Calculated properties

With DFT (r2SCAN), we obtain for InHfZr<sub>4</sub>N<sub>4</sub> (Cm) an average nearest-neighbor distance around Hf (CN = 3) of 2.216 Å and an average nearest-neighbor distance around Zr (CN = 3) of 2.305 Å.